DFT (r2SCAN) run on BaVC (#129) finished: mass per unit volume = 4.08 g/cm^3, E_hull (compound itself excluded from the hull) = 68 meV/atom, cohesive energy (E_coh) = 5.12 eV/atom, density of states at the Fermi level = 0.46 per eV per atom
r2SCAN with spin-orbit coupling run on MgZnSb2 (#129) finished: E_g (r2SCAN+SOC) = 0.00 eV
DFT (r2SCAN) run on ZrTa2Zn (P4/mmm) finished: average volume per atom = 18.2 Å³/atom
DFT (PBEsol) run on Co7H (#166) finished: modulus of elasticity in shear = 122 GPa, modulus of elasticity in tension = 314 GPa
PBEsol+DMFT at 600 K with a fixed double counting run on ScFe4Ga8 (#139), double counting: fixed, kelvin: 600 finished: magnetic-ion contribution to the states at the poorer edge of the DMFT gap (0 if there is no gap or a wide band sets it) = 0.00 %
DFT (r2SCAN) run on barium monoferrite (BaFe2S4) finished: total magnetic moment per atom = 0.00 Bohr magnetons per atom
DFT (r2SCAN) run on YAg2O4 (#15) finished: average volume per atom = 12.6 Å³/atom
DFT (r2SCAN) run on GaTi2SiN5 (C2/c) finished: formation energy from the elements = -1.27 eV/atom
DFT (r2SCAN) run on MnCoAl(203) surface (#99) finished: surface energy per unit area = 2.25 J/m²
r2SCAN+rVV10 run on CaB2C2 (#64) finished: formation energy from the elements = -0.39 eV/atom
r2SCAN+rVV10 with independent particles and HSE06's gap run on MgAl2Se4 (P-3m1), gap: HSE06, wavelength: 589, thickness: 500 finished: spread of the absorption onset energy E_onset between polarisations = 0.23 eV, absorption coefficient at 589 nm = 0.12 per μm, maximum theoretical power conversion efficiency (PCE) of a solar absorber layer 500 nm thick = 8.2 %, high-frequency dielectric constant ε_∞ in the independent-particle approximation = 5.52
r2SCAN+U run on Nb2VO5 (#63) finished: mass per unit volume = 5.86 g/cm^3, E_hull (compound itself excluded from the hull) = 243 meV/atom, density of states at the Fermi level = 0.27 per eV per atom
DFT (r2SCAN) run on Zn3ZrS5 (#51) finished: total magnetic moment per atom = 0.00 Bohr magnetons per atom
hybrid DFT (HSE06) run on P2Se3 (P21/c) finished: calculated E_g (direct) = 2.63 eV
DFT (r2SCAN) run on Mn4N3 (R-3m) finished: total magnetic moment per atom = 0.00 Bohr magnetons per atom
r2SCAN+rVV10 run on La2V5Sb3 (#38) (remark: the magnetic order is undecided) finished: total magnetic moment per atom = 0.02 Bohr magnetons per atom
DFT (r2SCAN) run on NbV2C2 (#166) finished: formation energy from the elements = -0.57 eV/atom
DFT (r2SCAN) run on WCu (#2) finished: average volume per atom = 13.9 Å³/atom
r2SCAN+rVV10 run on AlSn3Sb3 (R3m) finished: calculated VBM–CBM gap = 0.00 eV
r2SCAN+D4 run on S6O18 (#148) finished: formation energy from the elements = -1.13 eV/atom; vs measured: SO3 (asbestos-like, stable): formation enthalpy = -106 kcal/mol
DFT (r2SCAN) run on PtAlNbO6 (#30) finished: mass per unit volume = 7.33 g/cm^3, E_hull (compound itself excluded from the hull) = 66 meV/atom, cohesive energy (E_coh) = 5.84 eV/atom
r2SCAN+U run on Ti2Si2O7 (#15) finished: formation energy from the elements = -3.15 eV/atom
r2SCAN+rVV10 run on CuSc2O3(TeO3) (#61) finished: average volume per atom = 12.3 Å³/atom
DFT (r2SCAN) run on Nb2CN (#166) finished: modulus of elasticity in shear = 187 GPa, modulus of elasticity in tension = 468 GPa
r2SCAN+U run on CuGaO2 (#187), NM calculation finished: mass per unit volume = 6.61 g/cm^3, density of states at the Fermi level = 0.115 per eV per atom; vs measured: CuGaO2 (R-3m): density = 6.034 g/cm³ (X-ray)
DFT (r2SCAN) run on MnFeRu4SnSb (P4/mmm) finished: total magnetic moment per atom = 1.02 Bohr magnetons per atom
DFT (r2SCAN) run on CuAlSn2 (#2) finished: formation energy from the elements = -0.05 eV/atom
DFT (r2SCAN) run on Cr3SnS3 (Cm) finished: total magnetic moment per atom = 0.00 Bohr magnetons per atom
r2SCAN+rVV10 run on KNb6Te8 (P-3) finished: total magnetic moment per atom = 0.00 Bohr magnetons per atom
DFT (r2SCAN) run on Pt2MoO7(100) surface (#5) finished: surface energy per unit area = 0.59 J/m²
DFT (r2SCAN) run on RuSi3 (P1) finished: formation energy from the elements = -0.33 eV/atom
r2SCAN+rVV10 run on Sn3As4 (#164) finished: mass per unit volume = 5.62 g/cm^3, cohesive energy (E_coh) = 3.23 eV/atom, density of states at the Fermi level = 0.017 per eV per atom